First-principles data

CsLa2CuS4 (Cmcm, No. 63) by r²SCAN+rVV10 -> centre of gravity of the occupied Cu 3d states with respect to the top of the valence band -1.55 eV, S 3p electron count per atom (filled states) 4.9, centre of gravity of the occupied S 3p states with respect to the top of the valence band -2.55 eV